First-principles data

- LuY15O24 in C2: r²SCAN elastic constant C11 243 GPa, elastic constant C12 113 GPa, elastic constant C13 93.8 GPa, elastic constant C22 224 GPa, elastic constant C23 113 GPa, elastic constant C33 244 GPa
- SrCaMo2O8 in I-4m2: r²SCAN elastic constant C11 138 GPa, elastic constant C12 27.6 GPa, elastic constant C13 41.7 GPa, elastic constant C33 155 GPa, elastic constant C44 24.8 GPa, elastic constant C66 6.9 GPa
- CsSbClF3 in I-42m, No. 121: r²SCAN elastic constant C11 32.2 GPa, elastic constant C12 5.3 GPa, elastic constant C13 11.1 GPa, elastic constant C33 21.6 GPa, elastic constant C44 7.3 GPa, elastic constant C66 6.3 GPa
- YZrO3 in C2, No. 5: r²SCAN elastic constant C11 290 GPa, elastic constant C12 116 GPa, elastic constant C13 118 GPa, elastic constant C22 278 GPa, elastic constant C23 111 GPa, elastic constant C33 267 GPa
- SnI2O6F2 in P21: r2SCAN+rVV10 and r2SCAN elastic constant C11 99.9 GPa, elastic constant C12 19.5 GPa, elastic constant C13 31.1 GPa, elastic constant C22 57.4 GPa, elastic constant C23 22.8 GPa, elastic constant C33 83.8 GPa
- Mn6OF11 in Cm, No. 8: r2SCAN+U and HSE06 elastic constant C11 172 GPa, elastic constant C12 54.3 GPa, elastic constant C13 97.2 GPa, elastic constant C22 170 GPa, elastic constant C23 55.1 GPa, elastic constant C33 157 GPa
- CaZn3F8 in Cm, No. 8: r²SCAN elastic constant C44 22.9 GPa, elastic constant C55 23.6 GPa, elastic constant C66 22.7 GPa, elastic constant C15 3.9 GPa, elastic constant C25 10.3 GPa, elastic constant C35 3.2 GPa
- Sr2InAlO5 in Cmc21, No. 36: r²SCAN elastic constant C44 60.2 GPa, elastic constant C55 60.1 GPa, elastic constant C66 72.2 GPa